Calculated properties

According to BEEF-vdW, 1T-tin(IV) selenide has a formation energy of -0.33 eV/atom. Experiment gives SnSe2 (P-3m1) a formation enthalpy of -124.7 kJ/mol (298 K).

According to PBE0, rock-salt sodium fluoride (#225) has an elastic constant C33 of 102 GPa, an elastic constant C44 of 28.8 GPa and an elastic constant C66 of 28.8 GPa. Experimentally, it has a C44 of 28.2 GPa (B1, single crystal, 298 K, adiabatic).